| formula | symmetry | system | theory | result |
|---|---|---|---|---|
| AgCuPt12Zr2 | I4/mmm, no. 139 | - | EAM (force field) | bulk elastic modulus 192 GPa |
| Ga4Cu3Sr2Ge | P-4m2, no. 115 | In_Ge, site fraction 1/4 | r2SCAN+rVV10 | substitutional energy 0.00 eV |